According to r²SCAN, Y5C (#166) has a volume of 28.5 Å³ per atom.